Computed values

monoclinic TiNi₃Si₃Ge [Pm, #6], on the lattice of TiPt3Si3Ge / GGA-PBE / ⟨dNN⟩ 2.431 Å / average distance from the Ni site to its first coordination shell 2.625 Å
rhombohedral In₂Ga₃As₃P₂ [R3m, #160] / DFT-LDA / conduction-band effective mass 0.03 m0